DFT results

HSEsol run on indium gallium zinc oxide InGaZnO4 in P2/m, fluorine substituting for oxygen neighboring lithium substituting for zinc, with its cations ordered, in its lowest form at each charge (remark: not checked against measurements) finished: lowest principal value of the force dipole tensor at defect charge q = 0 (positive when it dilates the crystal) = -3.6 eV, second-largest principal component of the elastic dipole tensor for charge state 0 (positive if the defect expands the lattice) = -0.5 eV, P_1 in the 0 charge state (elastic dipole principal values ordered P_1 ≥ P_2 ≥ P_3, positive for dilatation of the crystal) = -0.3 eV
r²SCAN+rVV10 run on Mo(110), with half a layer of O in threefold hollows (2×1), Cl atom (bonded to 3 Mo of the surface) of reacted Si(nPr)Cl3 (split into C3H7Cl2Si (on O) and Cl (on Mo)), coverage 0.89 per nm² (remark: other products may be lower) finished: length of the shortest bond from chlorine to surface molybdenum = 2.48 angstrom, d_max(Cl–Mo_surf) = 2.64 angstrom, height above the topmost non-hydrogen atom of the adsorbate-free surface = 0.8 angstrom
rev-vdW-DF2//r²SCAN+rVV10 run on amorphous Si3N4 with 4.3 NH2 and 4.3 NH per nm², reaction N-H* + MoF6 → N-MoF5* + HF, 1.16 nm² cell (remark: not checked against measurements; its edge-sharing tetrahedra may be unusually reactive; one patch of a glass that a learned potential made; the slab has a lower form) finished: reaction energy before product desorption, relative to the separated reactants = -0.57 eV, reaction energy between isolated reactants and isolated products = -0.33 eV, desorption energy E_des of the gas-phase product = 0.24 eV
rev-vdW-DF2//r²SCAN+rVV10 run on amorphous SiO2 film surface with an areal OH density of 4.1/nm², reaction [C4H9O3P]H* + MoO2Cl2 → [C4H9O3P]MoO2Cl* + HCl at a full inhibitor layer of butylphosphonic acid (bound by BuPO3H2 + OH* → PC4H10O3* + H2O; 3.4 per nm²), less one molecule per cell,, 1.45 nm² cell (remark: not checked against measurements; a chelated product may be lower; one patch of a glass that a learned potential made; the slab has a lower form) finished: reaction energy before product desorption, relative to the separated reactants = -0.53 eV, reaction energy between isolated reactants and isolated products = -0.07 eV
RPBE at r²SCAN's lattice run on θ-Al2O3, fluorine substituting for oxygen neighboring interstitial hydrogen, charge 0, at a 3-fold site of O, C1 symmetry, local vibrational mode: the 2nd highest of 3 finished: harmonic vibrational frequency = 1686 1/cm
HSE06 on r²SCAN+rVV10 geometries run on Ba-alloyed SrTiO3 perovskite with 1 Ba on the Sr sublattice per 8 formula units, stress-free, space group R3m (remark: not checked against measurements) finished: calculated band-gap energy = 3.47 eV
RPA@r²SCAN on r²SCAN+rVV10 geometries run on tetragonal P42/nmc HfO2, clamped to the polar phase's (001) plane at -1% biaxial strain, in its own lowest orientation (remark: the same calculation in r2SCAN+rVV10 missed its lab check) finished: energy relative to the polar o-phase (Pca2_1) film = 75.0 meV per formula unit
rev-vdW-DF2 run on substitutional H at a site 4.4 Å below the W(110) surface, H sits at the side of the vacancy, whose formation is included finished: vertical position of H above the clean surface's outermost atoms = -4.62 angstrom, off-site displacement of H = 1.32 angstrom, d_min(H–W) = 1.91 angstrom, H Bader charge = -0.35 e, maximum atomic displacement d_max in the host = 0.08 angstrom
transition-state theory on HSE06-D3(BJ)//r²SCAN+rVV10 run on H-Si(110) surface with each top Si atom singly terminated, etch step (*Si)(*SiH)SiCl2 → the surface without it + SiCl2(g) (SiCl2 leaving; once the site has reacted with 1 HCl), 1.25 nm² cell (remark: r2SCAN+rVV10 missed its lab check on barriers) finished: log10(k/s⁻¹) for barrier crossing at 25 °C = -16.7, log10(k/s⁻¹) for barrier crossing at 250 °C = -3.5, log10(k/s⁻¹) for barrier crossing at 600 °C = 3.5
LC-ωPBE-D3(BJ)/SMD//B3LYP-D4 run on hydrolytic cleavage of the gallium–oxygen bond of the Ga2O3 model compound Ga(OH)2(H2O)-OGa(OH)2(H2O) by H3O⁺ in aqueous acid, 3 further explicit waters, etchant at 1 mol/L, hydrolysis (remark: this method missed its lab check; includes the metal's uptake of water; the metal may hold too few waters; forms with a further bridge, which can be much lower, were left out) finished: relative Gibbs energy of the pre-reactive complex (25 °C, separated reactants as zero) = -8.2 kJ/mol, free energy change from the separate reactants to the Ga-O bond-breaking transition state at 25 °C = 25.3 kJ/mol, Gibbs free energy of the product complex relative to the separated reactants at 25 °C = -0.3 kJ/mol
r²SCAN+rVV10 run on TiN (100), bare, H2O adsorbed on a full inhibitor layer of acetylacetone (enol) (bound by Hacac → C5H7O2* + ½ H2; 3.4 per nm²), 1.78 nm² cell finished: difference in cell dipole moment, after minus before adsorption (positive if its positive end points outward) = 0.02 e Å, Φ(with adsorbate) − Φ(without adsorbate) = -0.03 eV, zero-point correction to the adsorption energy, ΔE_ZPE = 0.12 eV, adsorption entropy from harmonic vibrational frequencies at 250 °C and 1 bar = -161 J/(mol K)
r²SCAN + Kubo-Greenwood on PBEsol geometries run on Al3Ti intermetallic in I4/mmm, vacancies created by randomly removing Al atoms, D022 structure, 12.0 per 100 lattice sites, or 16% of the Al sites, atoms at rest, averaged over directions (remark: not checked against measurements; the lattice partly rebuilt itself on relaxing; a cell changed shape, which a film might not allow; not fully relaxed) finished: residual (zero-temperature) resistivity = 149 micro-ohm cm, residual resistivity per unit defect concentration = 12 μΩ cm per % of sites
PBEsol ΔSCF on r²SCAN geometries run on ordered Hf0.5Zr0.5O2 in Pc, oxygen-site vacancy neighboring an oxygen-site vacancy, polar orthorhombic phase, Hf and Zr in alternate (001) planes, charge 0, on the O site with 2 Hf at 2.12 to 2.24 Å and 2 Zr at 2.15 to 2.26 Å, atom: Hf with 5 O at 2.07 to 2.18 Å, 2.1 Å from the defect (remark: such values missed their lab check, which had only other elements; the frozen core may make Hf's shifts 10 to 20% too large) finished: Hf 4f binding energy shift with respect to the pristine bulk = -0.77 eV
ωB97X-D3(BJ) run on gaseous TaCl4(acac)⁻, doublet, anion of: (acetylacetonato)tetrachlorotantalum finished: max. Hirshfeld spin on any one Cl atom = 0.03, Hirshfeld spin population on the acetylacetonato ligand = 0.63
binary-encounter-Bethe (BEB) theory on Hartree-Fock orbitals with an ωB97M-V threshold run on gaseous CaO, name: calcium monoxide (remark: not checked against measurements) finished: electron-impact TICS at 50 eV = 8.28 Å², electron-impact TICS at 70 eV = 8.16 Å², electron-impact TICS at 100 eV = 7.57 Å², electron-impact TICS at 200 eV = 5.71 Å², electron-impact TICS at 500 eV = 3.24 Å², electron-impact TICS at 1000 eV = 1.93 Å²
hybrid DFT (HSE06) run on B4 ZnO, lead substituting for zinc, with the pure elements as reservoirs (remark: not checked against measurements) finished: formation energy (E_F = E_g/2) = 2.25 eV, most stable charge state with the Fermi level at midgap = 1 e, defect formation energy ΔH_D,q (q = +2, E_F = E_V) = -0.10 eV, defect formation energy ΔH_D,q (q = +1, E_F = E_V) = 0.98 eV, defect formation energy ΔH_D,q (q = 0, E_F = E_V) = 2.49 eV